Within r2SCAN shifted to the HSE06 gap, K₃Gd(BO₃)₂ [Pnnm] is found to have an optical absorption edge at 1 μm⁻¹ (direct transitions only) of 5.76 eV, a computed offset of the absorption onset above the band gap of 0.95 eV, an optical absorption edge at 10 μm⁻¹ (direct transitions only) of 6.85 eV, a linear absorption coefficient (direct transitions, 589 nm) of 0.00 per μm and an ideal solar conversion efficiency of a 0.5 micron thick PV cell without phonon-assisted absorption of 0.0 %.
Within r2SCAN shifted to the HSE06 gap, Tl₂PbZnF₆ [R3̄] is found to have an optical absorption edge at 1 μm⁻¹ (direct transitions only) of 4.89 eV, a computed offset of the absorption onset above the band gap of 0.12 eV, an optical absorption edge at 10 μm⁻¹ (direct transitions only) of 5.56 eV, a linear absorption coefficient (direct transitions, 589 nm) of 0.00 per μm and an ideal solar conversion efficiency of a 0.5 micron thick PV cell without phonon-assisted absorption of 0.0 %.
CsC₄O₂N₂H₃S [C2/m] was studied in r2SCAN shifted to the HSE06 gap, where its optical absorption edge at 1 μm⁻¹ (direct transitions only) equals 4.17 eV, its computed offset of the absorption onset above the band gap equals 0.04 eV, its optical absorption edge at 10 μm⁻¹ (direct transitions only) equals 4.21 eV, its linear absorption coefficient (direct transitions, 589 nm) equals 0.00 per μm and its ideal solar conversion efficiency of a 0.5 micron thick PV cell without phonon-assisted absorption equals 0.0 %.
Within r2SCAN shifted to the HSE06 gap, LuPO4 [I41/a] is found to have an optical absorption edge at 1 μm⁻¹ (direct transitions only) of 8.00 eV, a computed offset of the absorption onset above the band gap of 0.14 eV, an optical absorption edge at 10 μm⁻¹ (direct transitions only) of 8.14 eV, a linear absorption coefficient (direct transitions, 589 nm) of 0.00 per μm and an ideal solar conversion efficiency of a 0.5 micron thick PV cell without phonon-assisted absorption of 0.0 %.
Within r2SCAN+U shifted to the HSE06 gap, Li₃UO₄ [I4/mmm] is found to have an optical absorption edge at 1 μm⁻¹ (direct transitions only) of 4.66 eV, a computed offset of the absorption onset above the band gap of 0.99 eV, an optical absorption edge at 10 μm⁻¹ (direct transitions only) of 5.78 eV, a linear absorption coefficient (direct transitions, 589 nm) of 0.00 per μm and an ideal solar conversion efficiency of a 0.5 micron thick PV cell without phonon-assisted absorption of 0.0 %.
Within r2SCAN+rVV10 shifted to the HSE06 gap, AgPb₂BrCl₄ [C2/m] is found to have an optical absorption edge at 1 μm⁻¹ (direct transitions only) of 4.24 eV, a computed offset of the absorption onset above the band gap of 0.39 eV, an optical absorption edge at 10 μm⁻¹ (direct transitions only) of 4.53 eV, a linear absorption coefficient (direct transitions, 589 nm) of 0.00 per μm and an ideal solar conversion efficiency of a 0.5 micron thick PV cell without phonon-assisted absorption of 0.0 %.
Ta2O5 [Pbam] was studied in r2SCAN shifted to the HSE06 gap, where its optical absorption edge at 1 μm⁻¹ (direct transitions only) equals 4.88 eV, its computed offset of the absorption onset above the band gap equals 0.29 eV, its optical absorption edge at 10 μm⁻¹ (direct transitions only) equals 5.43 eV, its linear absorption coefficient (direct transitions, 589 nm) equals 0.00 per μm and its ideal solar conversion efficiency of a 0.5 micron thick PV cell without phonon-assisted absorption equals 0.0 %.
Cs₃PbZn₂F₉ [P3̄m1] was studied in r2SCAN shifted to the HSE06 gap with spin–orbit coupling, where its optical absorption edge at 1 μm⁻¹ (direct transitions only) equals 5.65 eV, its computed offset of the absorption onset above the band gap equals 0.51 eV, its optical absorption edge at 10 μm⁻¹ (direct transitions only) equals 5.65 eV, its linear absorption coefficient (direct transitions, 589 nm) equals 0.00 per μm and its ideal solar conversion efficiency of a 0.5 micron thick PV cell without phonon-assisted absorption equals 0.0 %.
BiCu₂O₂(PO₄) [Pnma] was studied in r2SCAN shifted to the HSE06 gap, where its optical absorption edge at 1 μm⁻¹ (direct transitions only) equals 3.71 eV, its computed offset of the absorption onset above the band gap equals 0.07 eV, its optical absorption edge at 10 μm⁻¹ (direct transitions only) equals 4.06 eV, its linear absorption coefficient (direct transitions, 589 nm) equals 0.00 per μm and its ideal solar conversion efficiency of a 0.5 micron thick PV cell without phonon-assisted absorption equals 0.5 %.
SrPuNbO₆ [P3̄1c] was studied in r2SCAN shifted to the HSE06 gap, where its optical absorption edge at 1 μm⁻¹ (direct transitions only) equals 3.36 eV, its computed offset of the absorption onset above the band gap equals 0.15 eV, its optical absorption edge at 10 μm⁻¹ (direct transitions only) equals 4.67 eV, its linear absorption coefficient (direct transitions, 589 nm) equals 0.00 per μm and its ideal solar conversion efficiency of a 0.5 micron thick PV cell without phonon-assisted absorption equals 1.2 %.
Within r2SCAN shifted to the HSE06 gap, CaHf(AsO₄)₂ [C2/m] is found to have an optical absorption edge at 1 μm⁻¹ (direct transitions only) of 6.40 eV, a computed offset of the absorption onset above the band gap of 0.97 eV, an optical absorption edge at 10 μm⁻¹ (direct transitions only) of 6.99 eV, a linear absorption coefficient (direct transitions, 589 nm) of 0.00 per μm and an ideal solar conversion efficiency of a 0.5 micron thick PV cell without phonon-assisted absorption of 0.0 %.
KRuInH6 [P312] was studied in r2SCAN shifted to the HSE06 gap, where its optical absorption edge at 1 μm⁻¹ (direct transitions only) equals 3.34 eV, its computed offset of the absorption onset above the band gap equals 0.02 eV, its optical absorption edge at 10 μm⁻¹ (direct transitions only) equals 4.13 eV, its linear absorption coefficient (direct transitions, 589 nm) equals 0.00 per μm and its ideal solar conversion efficiency of a 0.5 micron thick PV cell without phonon-assisted absorption equals 2.0 %.
Within r2SCAN+rVV10 shifted to the HSE06 gap, C₁₉H₂₄N₄O₃ [P1] is found to have an optical absorption edge at 1 μm⁻¹ (direct transitions only) of 4.30 eV, a computed offset of the absorption onset above the band gap of 0.34 eV, an optical absorption edge at 10 μm⁻¹ (direct transitions only) of 4.33 eV, a linear absorption coefficient (direct transitions, 589 nm) of 0.00 per μm and an ideal solar conversion efficiency of a 0.5 micron thick PV cell without phonon-assisted absorption of 0.0 %.
tetragonal lanthanum oxide chloride [P4/nmm] was studied in r2SCAN shifted to the HSE06 gap, where its optical absorption edge at 1 μm⁻¹ (direct transitions only) equals 6.46 eV, its computed offset of the absorption onset above the band gap equals 0.76 eV, its optical absorption edge at 10 μm⁻¹ (direct transitions only) equals 6.73 eV, its linear absorption coefficient (direct transitions, 589 nm) equals 0.00 per μm and its ideal solar conversion efficiency of a 0.5 micron thick PV cell without phonon-assisted absorption equals 0.0 %.
MnCmO₄ [I4₁/amd] was studied in r2SCAN+U shifted to the HSE06 gap, where its optical absorption edge at 1 μm⁻¹ (direct transitions only) equals 3.02 eV, its computed offset of the absorption onset above the band gap equals 0.05 eV, its optical absorption edge at 10 μm⁻¹ (direct transitions only) equals 3.08 eV, its linear absorption coefficient (direct transitions, 589 nm) equals 0.00 per μm and its ideal solar conversion efficiency of a 0.5 micron thick PV cell without phonon-assisted absorption equals 4.2 %.
Within r2SCAN+U shifted to the HSE06 gap, ZnMnSi₂O₆ [C2/c] is found to have an optical absorption edge at 1 μm⁻¹ (direct transitions only) of 5.45 eV, a computed offset of the absorption onset above the band gap of 1.45 eV, an optical absorption edge at 10 μm⁻¹ (direct transitions only) of 7.04 eV, a linear absorption coefficient (direct transitions, 589 nm) of 0.00 per μm and an ideal solar conversion efficiency of a 0.5 micron thick PV cell without phonon-assisted absorption of 0.0 %.
C7H4Cl2N4 [P21/c] was studied in r2SCAN+rVV10 shifted to the HSE06 gap, where its optical absorption edge at 1 μm⁻¹ (direct transitions only) equals 4.37 eV, its computed offset of the absorption onset above the band gap equals 0.33 eV, its optical absorption edge at 10 μm⁻¹ (direct transitions only) equals 4.47 eV, its linear absorption coefficient (direct transitions, 589 nm) equals 0.00 per μm and its ideal solar conversion efficiency of a 0.5 micron thick PV cell without phonon-assisted absorption equals 0.0 %.
LaNdAl₂O₆ [Imm2] was studied in r2SCAN shifted to the HSE06 gap (remark: 4f levels left out), where its optical absorption edge at 1 μm⁻¹ (direct transitions only) equals 5.86 eV, its computed offset of the absorption onset above the band gap equals 0.68 eV, its optical absorption edge at 10 μm⁻¹ (direct transitions only) equals 6.48 eV, its linear absorption coefficient (direct transitions, 589 nm) equals 0.00 per μm and its ideal solar conversion efficiency of a 0.5 micron thick PV cell without phonon-assisted absorption equals 0.0 %.
Within r2SCAN+U shifted to the HSE06 gap, PbMn₃(CO₃)₄ [R32] is found to have an optical absorption edge at 1 μm⁻¹ (direct transitions only) of 5.26 eV, a computed offset of the absorption onset above the band gap of 0.24 eV, an optical absorption edge at 10 μm⁻¹ (direct transitions only) of 5.70 eV, a linear absorption coefficient (direct transitions, 589 nm) of 0.00 per μm and an ideal solar conversion efficiency of a 0.5 micron thick PV cell without phonon-assisted absorption of 0.0 %.
Within r2SCAN+rVV10 shifted to the HSE06 gap, Y(NH₃)Br₃ [P1̄] is found to have an optical absorption edge at 1 μm⁻¹ (direct transitions only) of 5.23 eV, a computed offset of the absorption onset above the band gap of 0.21 eV, an optical absorption edge at 10 μm⁻¹ (direct transitions only) of 5.51 eV, a linear absorption coefficient (direct transitions, 589 nm) of 0.00 per μm and an ideal solar conversion efficiency of a 0.5 micron thick PV cell without phonon-assisted absorption of 0.0 %.
Within r2SCAN shifted to the HSE06 gap with spin–orbit coupling, PbScInCl₆ [P312] is found to have an optical absorption edge at 1 μm⁻¹ (direct transitions only) of 3.82 eV, a computed offset of the absorption onset above the band gap of 0.11 eV, an optical absorption edge at 10 μm⁻¹ (direct transitions only) of 3.93 eV, a linear absorption coefficient (direct transitions, 589 nm) of 0.00 per μm and an ideal solar conversion efficiency of a 0.5 micron thick PV cell without phonon-assisted absorption of 0.2 %.
Within r2SCAN+rVV10 shifted to the HSE06 gap, K₃SmAs₂S₈ [C2/c] (remark: 4f levels left out) is found to have an optical absorption edge at 1 μm⁻¹ (direct transitions only) of 3.19 eV, a computed offset of the absorption onset above the band gap of 0.43 eV, an optical absorption edge at 10 μm⁻¹ (direct transitions only) of 3.58 eV, a linear absorption coefficient (direct transitions, 589 nm) of 0.00 per μm and an ideal solar conversion efficiency of a 0.5 micron thick PV cell without phonon-assisted absorption of 2.8 %.
Within r2SCAN shifted to the HSE06 gap, K₂SmYO₄ [P2/m] (remark: 4f levels left out) is found to have an optical absorption edge at 1 μm⁻¹ (direct transitions only) of 5.53 eV, a computed offset of the absorption onset above the band gap of 0.15 eV, an optical absorption edge at 10 μm⁻¹ (direct transitions only) of 5.78 eV, a linear absorption coefficient (direct transitions, 589 nm) of 0.00 per μm and an ideal solar conversion efficiency of a 0.5 micron thick PV cell without phonon-assisted absorption of 0.0 %.
Within r2SCAN shifted to the HSE06 gap, SrPuV₂O₈ [I4̄m2] is found to have an optical absorption edge at 1 μm⁻¹ (direct transitions only) of 3.19 eV, a computed offset of the absorption onset above the band gap of 0.01 eV, an optical absorption edge at 10 μm⁻¹ (direct transitions only) of 3.37 eV, a linear absorption coefficient (direct transitions, 589 nm) of 0.00 per μm and an ideal solar conversion efficiency of a 0.5 micron thick PV cell without phonon-assisted absorption of 2.8 %.
HfGe2F8 [C2/m] was studied in r2SCAN+rVV10 shifted to the HSE06 gap, where its optical absorption edge at 1 μm⁻¹ (direct transitions only) equals 6.21 eV, its computed offset of the absorption onset above the band gap equals 0.12 eV, its optical absorption edge at 10 μm⁻¹ (direct transitions only) equals 6.25 eV, its linear absorption coefficient (direct transitions, 589 nm) equals 0.00 per μm and its ideal solar conversion efficiency of a 0.5 micron thick PV cell without phonon-assisted absorption equals 0.0 %.
SrIn₂SnO₆ [R3̄] was studied in r2SCAN shifted to the HSE06 gap, where its optical absorption edge at 1 μm⁻¹ (direct transitions only) equals 4.35 eV, its computed offset of the absorption onset above the band gap equals 0.44 eV, its optical absorption edge at 10 μm⁻¹ (direct transitions only) equals 4.84 eV, its linear absorption coefficient (direct transitions, 589 nm) equals 0.00 per μm and its ideal solar conversion efficiency of a 0.5 micron thick PV cell without phonon-assisted absorption equals 0.0 %.
Within r2SCAN+rVV10 shifted to the HSE06 gap, Na₂S·5H₂O [Cmcm] is found to have an optical absorption edge at 1 μm⁻¹ (direct transitions only) of 4.84 eV, a computed offset of the absorption onset above the band gap of 0.08 eV, an optical absorption edge at 10 μm⁻¹ (direct transitions only) of 5.55 eV, a linear absorption coefficient (direct transitions, 589 nm) of 0.00 per μm and an ideal solar conversion efficiency of a 0.5 micron thick PV cell without phonon-assisted absorption of 0.0 %.
Within r2SCAN shifted to the HSE06 gap, lithium orthotitanate [Cmcm] is found to have an optical absorption edge at 1 μm⁻¹ (direct transitions only) of 6.61 eV, a computed offset of the absorption onset above the band gap of 0.15 eV, an optical absorption edge at 10 μm⁻¹ (direct transitions only) of 6.76 eV, a linear absorption coefficient (direct transitions, 589 nm) of 0.00 per μm and an ideal solar conversion efficiency of a 0.5 micron thick PV cell without phonon-assisted absorption of 0.0 %.
Within r2SCAN+rVV10 shifted to the HSE06 gap, silver(I) triflate [R3̄] is found to have an optical absorption edge at 1 μm⁻¹ (direct transitions only) of 5.61 eV, a computed offset of the absorption onset above the band gap of 0.89 eV, an optical absorption edge at 10 μm⁻¹ (direct transitions only) of 7.00 eV, a linear absorption coefficient (direct transitions, 589 nm) of 0.00 per μm and an ideal solar conversion efficiency of a 0.5 micron thick PV cell without phonon-assisted absorption of 0.0 %.
lawsonite (CaAl₂Si₂O₇(OH)₂·H₂O) [Cmcm] was studied in r2SCAN shifted to the HSE06 gap, where its optical absorption edge at 1 μm⁻¹ (direct transitions only) equals 7.54 eV, its computed offset of the absorption onset above the band gap equals 0.35 eV, its optical absorption edge at 10 μm⁻¹ (direct transitions only) equals 8.61 eV, its linear absorption coefficient (direct transitions, 589 nm) equals 0.00 per μm and its ideal solar conversion efficiency of a 0.5 micron thick PV cell without phonon-assisted absorption equals 0.0 %.
Within r2SCAN shifted to the HSE06 gap, Tl₂UTe₂O₈ [P1̄] is found to have an optical absorption edge at 1 μm⁻¹ (direct transitions only) of 3.51 eV, a computed offset of the absorption onset above the band gap of 0.23 eV, an optical absorption edge at 10 μm⁻¹ (direct transitions only) of 3.85 eV, a linear absorption coefficient (direct transitions, 589 nm) of 0.00 per μm and an ideal solar conversion efficiency of a 0.5 micron thick PV cell without phonon-assisted absorption of 1.4 %.
KTmGeCl₆ [P312] was studied in r2SCAN+rVV10 shifted to the HSE06 gap (remark: 4f levels left out), where its optical absorption edge at 1 μm⁻¹ (direct transitions only) equals 5.05 eV, its computed offset of the absorption onset above the band gap equals 0.00 eV, its optical absorption edge at 10 μm⁻¹ (direct transitions only) equals 5.14 eV, its linear absorption coefficient (direct transitions, 589 nm) equals 0.00 per μm and its ideal solar conversion efficiency of a 0.5 micron thick PV cell without phonon-assisted absorption equals 0.0 %.